{"formula": "Ni(Me-amd) adsorbed on Si-terminated NiSi2(111)", "case": "Me-amd: N,N'-dimethylacetamidinate", "xc": "RPBE//rev-vdW-DF2", "remark": "the same calculation in rev-vdW-DF2 missed its lab check", "formation energy (against Ni(s), CH4(g), NH3(g) and H2(g)) [eV]": 4.01}
{"formula": "Mo deposition via MoF₅(g) + 5/4 SiH₄(g) → Mo(s) + 5/4 SiF₄(g) + 5/2 H₂(g)", "xc": "CCSD(T) with measured sublimation enthalpies", "reaction enthalpy at 298 K [eV]": -7.96}
{"formula": "6-atom W cluster on the Ru(0001) surface", "case": "before reaction with the surface", "xc": "DFT (PBEsol)", "remark": "the same calculation in r2SCAN+rVV10 missed its lab check; a larger cell may hold a lower, longer shape", "energy of the heaped or upright form less the flat-lying form [eV]": 1.08}
{"formula": "rutile TiO2 with 2 Al for Ti and 1 O vacancy in 16 formula units", "case": "lowest arrangement found, (001) film at +1% biaxial strain, space group Cm", "xc": "DFT (PBEsol)", "remark": "not checked against measurements; the rutile cell can't hold a distortion that may lower it", "strain energy relative to the stress-free cell [meV per formula unit]": 5.8, "mean in-plane stress (positive if tensile) [GPa]": 2.9}
{"formula": "AlN(101̄0) with one NH₂ adsorbed at each top-layer Al site and one H at each top-layer N site", "case": "surface N atom (bonded to 2 H and Al, and to Al of the adsorbate; donating 2 H bonds to N; level with the adsorbate-free surface's top heavy atom) beside the adsorbed product of the step N-H* + AlMe3 → N-AlMe2* + CH4, surface coverage 1.08 nm⁻²", "xc": "PBEsol ΔSCF on r2SCAN+rVV10 geometries", "remark": "its lab check passed, but had no case like this; the product may have lower forms", "core-level N 1s binding energy (from the vacuum level of the adsorbate-free surface, calibrated to one measured line) [eV]": 402.56, "core-level N 1s binding-energy shift (relative to the substrate's own line) [eV]": 1.62}
{"formula": "hydroxyl-covered monoclinic HfO₂(1̄11) with OH densities of 2.3 nm⁻² (terminal) and 2.3 nm⁻² (bridging)", "case": "Al atom (bonded to 3 C, and to 2 O of the surface) of intact adsorbed AlMe3, surface coverage 0.76 nm⁻²", "xc": "r2SCAN ΔSCF on r2SCAN+rVV10 geometries", "remark": "not checked against measurements", "core-level Al 2p3/2 binding-energy shift (relative to Al bonded to 3 C in gaseous AlMe3) [eV]": -1.09, "initial-state part of the Al 2p3/2 shift (relative to Al bonded to 3 C in gaseous AlMe3) [eV]": 0.46, "final-state (screening) part of the Al 2p3/2 shift (relative to Al bonded to 3 C in gaseous AlMe3) [eV]": -1.55}
{"formula": "InGaZnO₄ in a low-density amorphous state at 4.75 g/cm³", "case": "O atom (bonded to 1 In, 1 Ga and 1 Zn; 3.96 Å from the defect) at interstitial H (charge +1; as a hydroxyl; nearest metals Zn at 2.5 Å, In at 2.6 Å, Zn at 2.6 Å, In at 2.8 Å and In at 3.0 Å)", "xc": "DFT (r2SCAN)", "remark": "such values missed their lab check; a learned potential made the glass", "quadrupole coupling C_Q of ¹⁷O [MHz]": 3.89, "field-gradient asymmetry η": 0.81}
{"formula": "MeOH adsorbed on hydroxylated monoclinic ZrO2(-111), with 4.5 bridging OH per nm²", "case": "coverage 0.75 per nm², intact", "xc": "r2SCAN+rVV10", "remark": "a bond of the surface opens", "deformation energy of the surface [eV]": 0.71, "deformation energy of the adsorbate [eV]": 0.22, "interaction energy of the deformed adsorbate and surface [eV]": -2.28, "nonlocal dispersion term of the adsorption energy [eV]": -0.20, "zero-point energy change on adsorption [eV]": 0.04, "highest harmonic wavenumber of the adsorbate [cm-1]": 3090}